DFT results

| formula | symmetry | method | result |
|---|---|---|---|
| TaP$_{2}$O$_{7}$ | P2$_{1}$ | DFT-r2SCAN | average atomic basin volume of tantalum from Bader analysis 10.9 Å^3; average atomic basin volume of phosphorus from Bader analysis 2.8 Å^3; average atomic basin volume of oxygen from Bader analysis 16.5 Å^3 |
| Hf$_{2}$GaGe$_{3}$ | Amm2 | DFT-r2SCAN | average atomic basin volume of hafnium from Bader analysis 14.4 Å^3; average atomic basin volume of gallium from Bader analysis 16.9 Å^3; average atomic basin volume of germanium from Bader analysis 20.0 Å^3 |
| Pt$_{4}$AlSi$_{3}$ | Pm | DFT-r2SCAN | average atomic basin volume of platinum from Bader analysis 21.1 Å^3; average atomic basin volume of aluminum from Bader analysis 5.2 Å^3; average atomic basin volume of silicon from Bader analysis 10.5 Å^3 |
| Cs2NiAtO6 | C2/m | r2SCAN+U | average atomic basin volume of cesium from Bader analysis 36.0 Å^3; average atomic basin volume of nickel from Bader analysis 8.3 Å^3; average atomic basin volume of astatine from Bader analysis 12.1 Å^3; average atomic basin volume of oxygen from Bader analysis 16.9 Å^3 |
| HoHg$_{2}$ | P6/mmm | DFT-r2SCAN | average atomic basin volume of holmium from Bader analysis 17.8 Å^3; average atomic basin volume of mercury from Bader analysis 26.1 Å^3 |
| RbBe$_{2}$F$_{5}$ | C2 | DFT-r2SCAN | average atomic basin volume of rubidium from Bader analysis 26.6 Å^3; average atomic basin volume of beryllium from Bader analysis 1.3 Å^3; average atomic basin volume of fluorine from Bader analysis 16.5 Å^3 |
| Np$_{2}$CmO$_{6}$ | C2 | r2SCAN+U | average atomic basin volume of neptunium from Bader analysis 15.1 Å^3; average Bader volume of Cm 16.5 Å^3; average atomic basin volume of oxygen from Bader analysis 12.4 Å^3 |
| Y$_{2}$ScGa$_{2}$ | P4/mbm | DFT-r2SCAN | average atomic basin volume of yttrium from Bader analysis 18.2 Å^3; average atomic basin volume of scandium from Bader analysis 19.4 Å^3; average atomic basin volume of gallium from Bader analysis 31.7 Å^3 |
| Sr2CaTeO6 | P21/c | DFT-r2SCAN | average atomic basin volume of strontium from Bader analysis 16.7 Å^3; average atomic basin volume of calcium from Bader analysis 11.0 Å^3; average atomic basin volume of tellurium from Bader analysis 8.3 Å^3; average atomic basin volume of oxygen from Bader analysis 14.5 Å^3 |
| BaSr$_{2}$CoO$_{5}$ | I4/mcm | r2SCAN+U | average atomic basin volume of barium from Bader analysis 22.9 Å^3; average atomic basin volume of strontium from Bader analysis 16.2 Å^3; average atomic basin volume of cobalt from Bader analysis 8.8 Å^3; average atomic basin volume of oxygen from Bader analysis 14.8 Å^3 |
| chalcopyrite CuBS$_{2}$ | - | DFT-r2SCAN | average atomic basin volume of copper from Bader analysis 12.5 Å^3; average atomic basin volume of boron from Bader analysis 3.9 Å^3; average atomic basin volume of sulfur from Bader analysis 19.9 Å^3 |
| La$_{4}$AuGe | Pnma | DFT-r2SCAN | average atomic basin volume of lanthanum from Bader analysis 27.6 Å^3; average atomic basin volume of gold from Bader analysis 36.9 Å^3; average atomic basin volume of germanium from Bader analysis 34.8 Å^3 |
| NaTlGe₂Cl₆ | C2/c, #15 | r2SCAN+rVV10 | average atomic basin volume of sodium from Bader analysis 10.2 Å^3; average atomic basin volume of thallium from Bader analysis 32.0 Å^3; average atomic basin volume of germanium from Bader analysis 21.1 Å^3; average atomic basin volume of chlorine from Bader analysis 32.2 Å^3 |
| NiP$_{2}$O$_{7}$ | P2$_{1}$ | r2SCAN+U | average atomic basin volume of nickel from Bader analysis 6.6 Å^3; average atomic basin volume of phosphorus from Bader analysis 2.8 Å^3; average atomic basin volume of oxygen from Bader analysis 14.3 Å^3 |
| Sc$_{3}$AgZn$_{8}$ | P3m1 | DFT-r2SCAN | average atomic basin volume of scandium from Bader analysis 12.1 Å^3; average atomic basin volume of silver from Bader analysis 20.9 Å^3; average atomic basin volume of zinc from Bader analysis 17.0 Å^3 |
| TlCu$_{5}$V$_{3}$O$_{13}$ | P$\bar{1}$ | r2SCAN+U | average atomic basin volume of thallium from Bader analysis 25.2 Å^3; average atomic basin volume of copper from Bader analysis 9.5 Å^3; average atomic basin volume of vanadium from Bader analysis 7.5 Å^3; average atomic basin volume of oxygen from Bader analysis 13.3 Å^3 |
| SrCaGaSi | Amm2 | DFT-r2SCAN | average atomic basin volume of strontium from Bader analysis 21.2 Å^3; average atomic basin volume of calcium from Bader analysis 16.5 Å^3; average atomic basin volume of gallium from Bader analysis 34.7 Å^3; average atomic basin volume of silicon from Bader analysis 36.8 Å^3 |
| Pt$_{2}$Au$_{7}$ | P$\bar{6}$2m | DFT-r2SCAN | average atomic basin volume of platinum from Bader analysis 17.2 Å^3; average atomic basin volume of gold from Bader analysis 17.2 Å^3 |
| Na2LiScF6 | P21/c | DFT-r2SCAN | average atomic basin volume of sodium from Bader analysis 8.1 Å^3; average atomic basin volume of lithium from Bader analysis 3.0 Å^3; average atomic basin volume of scandium from Bader analysis 8.0 Å^3; average atomic basin volume of fluorine from Bader analysis 14.9 Å^3 |
| HfTiPd$_{4}$Al$_{2}$ | P$\bar{6}$m2 | DFT-r2SCAN | average atomic basin volume of hafnium from Bader analysis 13.9 Å^3; average atomic basin volume of titanium from Bader analysis 10.8 Å^3; average atomic basin volume of palladium from Bader analysis 22.5 Å^3; average atomic basin volume of aluminum from Bader analysis 7.8 Å^3 |
| CaPtSi | P2$_{1}$3 | DFT-r2SCAN | average atomic basin volume of calcium from Bader analysis 14.5 Å^3; average atomic basin volume of platinum from Bader analysis 33.5 Å^3; average atomic basin volume of silicon from Bader analysis 15.9 Å^3 |
| Sr$_{2}$Ru$_{2}$BP$_{2}$ | C2/m | DFT-r2SCAN | average atomic basin volume of strontium from Bader analysis 18.6 Å^3; average atomic basin volume of ruthenium from Bader analysis 19.7 Å^3; average atomic basin volume of boron from Bader analysis 13.1 Å^3; average atomic basin volume of phosphorus from Bader analysis 23.6 Å^3 |
| BaSr$_{2}$WN$_{4}$ | Pmn2$_{1}$ | DFT-r2SCAN | average atomic basin volume of barium from Bader analysis 28.1 Å^3; average atomic basin volume of strontium from Bader analysis 19.6 Å^3; average atomic basin volume of tungsten from Bader analysis 13.4 Å^3; average atomic basin volume of nitrogen from Bader analysis 20.5 Å^3 |
| Zr2CoCuZn | P21/m | DFT-r2SCAN | average atomic basin volume of zirconium from Bader analysis 15.2 Å^3; average atomic basin volume of cobalt from Bader analysis 16.7 Å^3; average atomic basin volume of copper from Bader analysis 18.3 Å^3; average atomic basin volume of zinc from Bader analysis 15.8 Å^3 |
| Tb$_{2}$GeB$_{2}$O$_{8}$ | Pbcn | DFT-r2SCAN | average atomic basin volume of terbium from Bader analysis 13.5 Å^3; average atomic basin volume of germanium from Bader analysis 7.4 Å^3; average atomic basin volume of boron from Bader analysis 1.2 Å^3; average atomic basin volume of oxygen from Bader analysis 12.4 Å^3 |
| Cs₂CePd₃S₆ | Fmmm, #69 | r2SCAN+rVV10 | average atomic basin volume of cesium from Bader analysis 36.6 Å^3; average atomic basin volume of cerium from Bader analysis 18.2 Å^3; average atomic basin volume of palladium from Bader analysis 19.8 Å^3; average atomic basin volume of sulfur from Bader analysis 27.2 Å^3 |
| Cs$_{2}$ZrSb$_{2}$ | Ibam | r2SCAN+rVV10 | average atomic basin volume of cesium from Bader analysis 44.6 Å^3; average atomic basin volume of zirconium from Bader analysis 19.0 Å^3; average atomic basin volume of antimony from Bader analysis 61.1 Å^3 |
| Zr$_{3}$PdPt$_{2}$Al$_{3}$ | P$\bar{6}$2m | DFT-r2SCAN | average atomic basin volume of zirconium from Bader analysis 13.9 Å^3; average atomic basin volume of palladium from Bader analysis 29.3 Å^3; average atomic basin volume of platinum from Bader analysis 29.7 Å^3; average atomic basin volume of aluminum from Bader analysis 9.7 Å^3 |
| La$_{4}$RuIn$_{2}$ | P2$_{1}$/m | DFT-r2SCAN | average atomic basin volume of lanthanum from Bader analysis 27.8 Å^3; average atomic basin volume of ruthenium from Bader analysis 28.0 Å^3; average atomic basin volume of indium from Bader analysis 38.4 Å^3 |
| Cd$_{4}$ZnTe$_{5}$ | R3m | r2SCAN+rVV10 | average atomic basin volume of cadmium from Bader analysis 24.3 Å^3; average atomic basin volume of zinc from Bader analysis 18.2 Å^3; average atomic basin volume of tellurium from Bader analysis 43.6 Å^3 |
| CuPdS6 | P-1 | r2SCAN+rVV10 | average atomic basin volume of copper from Bader analysis 12.2 Å^3; average atomic basin volume of palladium from Bader analysis 16.6 Å^3; average atomic basin volume of sulfur from Bader analysis 21.2 Å^3 |
| Sc$_{3}$CrC$_{4}$ | Immm | DFT-r2SCAN | average atomic basin volume of scandium from Bader analysis 9.7 Å^3; average atomic basin volume of chromium from Bader analysis 12.3 Å^3; average atomic basin volume of carbon from Bader analysis 12.8 Å^3 |